DFT results

## adsorbate-free W(110), one impact of a neutral 50 eV Ar atom, target at 0 K, bombarded at normal incidence, line of incidence 1.57 and 1.69 Å from two W atoms in the top surface plane, depth zero at the highest host atom, negative on the vacuum side
r²SCAN molecular dynamics results
remark: one trajectory, not a mean
kinetic energy of the target slab 0.8 fs into the simulation: 0.00 eV
kinetic energy of the target slab 5 fs into the simulation: 0.00 eV
kinetic energy of the target slab 9.2 fs into the simulation: 0.00 eV
kinetic energy of the target slab 13.4 fs into the simulation: 0.00 eV
kinetic energy of the target slab 17.7 fs into the simulation: 0.02 eV
kinetic energy of the target slab 22.4 fs into the simulation: 0.41 eV

## amorphous InGaZnO_x (In/Ga/Zn molar ratio 1/1/2), O atom (bonded to 2 Ga and 2 Zn; 3.53 Å from the defect) at an O vacancy with one H 4.8 Å away (charge -1; as H on metal; the missing O was bonded to 1 In and 2 Zn; the metals nearest to the vacant site are In at 1.4 Å, Zn at 2.0 Å, Zn at 2.5 Å, Zn at 3.1 Å and Zn at 3.3 Å)
HSE06 on r²SCAN geometries results
remark: such values missed their lab check; a learned potential made the glass; metals trap two of the electrons, and in HSE06 such forms are almost never as stable as charge +1
¹⁷O quadrupolar coupling constant C_Q: -1.48 MHz

## indium gallium oxide (amorphous, 1 In per 2 Ga), Ga atom (bonded to 5 O; 2.87 Å from the defect) at an O vacancy holding one H (charge +1; as H on metal; the missing O was bonded to 3 Ga; nearest metals Ga at 1.9 Å, Ga at 2.3 Å, Ga at 2.7 Å, Ga at 2.9 Å and Ga at 2.9 Å)
LAK on r²SCAN geometries results
remark: such values missed their lab check; a learned potential made the glass
nuclear quadrupole coupling constant C_Q of ⁷¹Ga: -10.1 MHz

## otherwise adsorbate-free InN(10-10) surface, reaction NH3(g) + CH3* → NH2* + CH4(g) (exchange with a surface group; the molecule's H atom bonds to the surface group's C atom, and the rest of the molecule stays on the surface) at a surface In atom, neighbouring N site occupied by H, cell area 1.61 nm²
transition-state theory on r²SCAN+rVV10 results
remark: not checked against measurements; the barrier may be largely the molecule's release from another site
log₁₀ of the rate of crossing the barrier from the gas, per free site, in s⁻¹, at p = 1 Torr and T = 400 °C: 2.3
log₁₀ of the rate of crossing the barrier from the gas, per free site, in s⁻¹, at p = 1 Torr and T = 550 °C: 2.3
log₁₀ of the rate of crossing the barrier from the gas, per free site, in s⁻¹, at p = 1 Torr and T = 700 °C: 2.3
log k (base 10, s⁻¹) referenced to the adsorbed state, T = 400 °C: 2.6
log k (base 10, s⁻¹) referenced to the adsorbed state, T = 550 °C: 4.5
log k (base 10, s⁻¹) referenced to the adsorbed state, T = 700 °C: 5.8